DFT results

* In2Ga2As3Sb (space group R3m), -0.75% uniaxial strain along [0001]: SevenNet-l3i5 (machine-learned potential) energy relative to the unstrained structure 0.346 meV per atom, axial stress under uniaxial loading (tensile positive) -0.512 GPa
* Bi2Te3, freestanding sheet, under an in-plane biaxial strain of -1%: MS2 calculated band-gap energy 1.14 eV
* Co12MoNb3 (space group P4/mmm, no. 123): DFT (PBE) cell volume per atom 11.8 Å^3/atom
* SSeSnZn, freestanding sheet, fixed SnCdSSe cell: hybrid DFT (HSE06) (remark: doubtful) electron affinity 4.08 eV
* As2HgK4 (space group R-3m, no. 166): DFT (PBEsol) (remark: without LO-TO splitting) highest Γ-point phonon frequency 229 cm⁻¹
* CMnO2Sr (space group Pmmm, no. 47), +2% uniaxial strain parallel to [100]: HSEsol largest single-site spin moment (m_max) 2.981 μB
* WSeTe (space group Pm): DFT-LDA (remark: doubtful: it includes the strain energy of another functional's geometry) formation energy per atom -0.29 eV atom⁻¹
* GePd4Si3 (space group Pm, no. 6): PET-OMat-S (machine-learned potential) B0 137 GPa
* MgZr (space group P-6m2): DFT (PBEsol) (remark: doubtful) average vF 3.737 10⁵ m/s
* paraelectric LiNbO3 (space group R-3c), at 4 GPa: HSE06@PBE calculated direct band gap 4.663 eV; vs lab value: LiNbO3 (R3c) at ambient pressure: smallest direct gap 4.0 eV (single crystal, 298 K, direct transition)
* Al10TaTi (space group P312, no. 149): PET-OMat-S (machine-learned potential) Hill-averaged shear modulus GH 61.82 GPa, E_VRH 153.3 GPa, C11 160.1 GPa, C12 62.20 GPa, C13 61.66 GPa, C33 194.3 GPa
* HfMo2N6Ti2Zr (space group Pm, no. 6), ε_biax = -1% in the (001) plane: DFT (r2SCAN) calculated band-gap energy 0.00 eV